{"formula": "amorphous TiO2 substrate (OH density 4.1/nm²) after the Ru(tmm)(CO)3 precursor chemisorbs on O-H* without ligand loss to give O-Ru(CO)3(tmm·H)*", "case": "reaction Ru(CO)3(tmm·H)* + H2 → RuH(CO)3* + tmm·H2, 1.46 nm² supercell, gas pressure 10 Pa", "xc": "transition-state theory on HSE06-D3(BJ)//r²SCAN+rVV10", "remark": "not checked against measurements; one patch of a glass that a learned potential made; with estimated vibrations", "log10 of the net rate per site in s⁻¹, ignoring competing reactions (150 °C)": -11.3, "log10 of the net rate per site in s⁻¹, ignoring competing reactions (250 °C)": -8.6, "log10 of the net rate per site in s⁻¹, ignoring competing reactions (350 °C)": -6.7, "log10 of the net rate per site in s⁻¹, ignoring competing reactions (450 °C)": -5.3}
{"formula": "F⁻ formation from gaseous RhF5 by electron-induced ion-pair dissociation, leaving RhF4⁺", "xc": "r²SCAN-D4//ωB97X-D3(BJ)", "remark": "not checked against measurements; a ground state's spin is unsure", "thermochemical threshold energy at 0 K [eV]": 10.86}
{"formula": "reaction 2 MoOCl3(g) + 4 HI(g) → Mo(s) + MoO2Cl2(g) + 2 I2(g) + 4 HCl(g)", "xc": "r²SCAN+rVV10//rev-vdW-DF2", "remark": "this method missed its lab check, putting depositions too far uphill", "electronic reaction energy [eV]": 0.82, "reaction free energy with each gas at 1 bar (200 °C) [eV]": 0.70, "reaction free energy with each gas at 1 bar (300 °C) [eV]": 0.66, "reaction free energy with each gas at 1 bar (400 °C) [eV]": 0.62}
{"formula": "amorphous InGaZnO4 (cooled at 270 K/ps)", "case": "Ga atom (bonded to 5 O; 3.78 Å from the defect) at an O vacancy holding one H (charge +1; as H on metal; the missing O was bonded to 2 In and 2 Ga; nearest metals Ga at 1.9 Å, In at 2.2 Å, Ga at 2.6 Å, In at 2.8 Å and In at 3.5 Å)", "xc": "HSE06 on r²SCAN geometries", "remark": "such values missed their lab check; a learned potential made the glass", "quadrupole coupling C_Q of ⁷¹Ga [MHz]": -20.6}
{"formula": "wurtzite BeO", "case": "Ti atom occupying a Be lattice site", "xc": "DD-RSH-CAM", "remark": "this method missed its lab check on levels", "zero phonon line (hole capture at charge 0) [eV]": 6.69, "relaxation energy (hole capture at charge 0) [eV]": 1.27, "mean phonon energy (hole capture at charge 0) [meV]": 105, "lower bound on the Huang Rhys factor (hole capture at charge 0)": 12.2, "classical barrier to nonradiative capture (hole capture at charge 0) [eV]": 5.75, "emission peak if radiative (hole capture at charge 0) [eV]": 5.41}
{"formula": "adsorbed cobalt cluster of 3 atoms on clean RuO2(110)", "case": "not reacted with the substrate", "xc": "r²SCAN+rVV10", "remark": "this method missed its lab check; rests on an intact structure that is metastable against reacting with the surface; the slab's magnetism may be an artefact", "energy of the heaped or upright form less the flat-lying form [eV]": 1.05}
{"formula": "cubic Y2O3", "sg": "Ia-3, cubic", "case": "N atom occupying an O lattice site next to a F atom occupying an O lattice site, lowest formation energy configuration for each q", "xc": "DD-r²SCAN", "remark": "not checked against measurements", "lowest principal value of the elastic dipole (positive if it expands the crystal) (charge 0) [eV]": 2.3, "middle principal value of the elastic dipole (positive if it expands the crystal) (charge 0) [eV]": 3.3, "highest principal value of the elastic dipole (positive if it expands the crystal) (charge 0) [eV]": 5.5}
{"formula": "MoCl4* + Cl* on a-Ta2O5 (from MoCl5, 4.7 OH/nm², one O moved from the surface to Mo on relaxation)", "case": "reaction MoOCl4* + H2 → MoHOCl3* + HCl, 1.27 nm² surface unit cell", "xc": "optB88-vdW//r²SCAN+rVV10", "remark": "not checked against measurements; one patch of a glass that a learned potential made; the precursor's own reaction is doubtful; the reference surface relaxed to a lower form; the slab has a lower form", "activation barrier (from the adsorbed state) [eV]": 1.26, "transition-state energy (relative to the separated reactants) [eV]": 1.13, "reaction energy (from the separated reactants to the adsorbed products) [eV]": 0.85, "reaction energy (from the separated reactants to the separated products) [eV]": 1.30, "desorption energy of the gaseous product [eV]": 0.44}
{"formula": "SiClF* → SiF* + Cl* on Ni/Si-terminated NiSi(111)", "xc": "harmonic transition-state theory on rev-vdW-DF2", "remark": "this method missed its lab check on barriers; no saddle, as the path falls straight to the products", "log10 of the forward rate constant in s⁻¹ (200 °C)": 9.9, "log10 of the forward rate constant in s⁻¹ (300 °C)": 10.3, "log10 of the forward rate constant in s⁻¹ (400 °C)": 10.6, "log10 of the backward rate constant in s⁻¹ (300 °C, per site at unit coverages)": 4.0}
{"formula": "splitting of chemisorbed Al(CH3)3I into adsorbed Al(CH3)3 and an iodine adatom on Al-terminated Al3Ta(110)", "xc": "harmonic transition-state theory on RPBE//rev-vdW-DF2", "remark": "only an estimate, as no saddle converged", "log10 of the forward rate constant in s⁻¹ (200 °C)": 12.0, "log10 of the forward rate constant in s⁻¹ (300 °C)": 12.3, "log10 of the forward rate constant in s⁻¹ (400 °C)": 12.5, "log10 of the backward rate constant in s⁻¹ (300 °C, per site at unit coverages)": 11.0}
{"formula": "substitutional Ga at the Mo site 1.5 Å below the Si-terminated Mo3Si(110) surface", "case": "Ga does not stay on-site when relaxed", "xc": "BEEF-vdW on rescaled rev-vdW-DF2 geometries", "remark": "the same calculation in rev-vdW-DF2 missed its lab check on pure metals", "substitution energy (Ga taken from gaseous GaH3 minus 3/2 H2, Mo returned to solid Mo) [eV]": -0.66, "segregation energy (from the like site 4.1 Å deep, negative if this site is favored) [eV]": -0.81}
{"formula": "Al in place of Zr paired with a vacancy of O at the 180° domain wall on (010) in polar orthorhombic (Pca21) ZrO2", "case": "with the tetragonal pattern kept and the polar layers in register, charge +1, defect at (0, 0, 0) and (-0.25, -0.25, 0.25) of the non-polar parent's cell, 3-fold O site, one defect per 54 Å² of wall", "xc": "r²SCAN on r²SCAN+rVV10 geometries", "remark": "not checked against measurements; the wall slides freely from some places; uncorrected for its images' field, which can attract the wall", "binding energy to the wall (positive if they attract) [eV]": 0.996}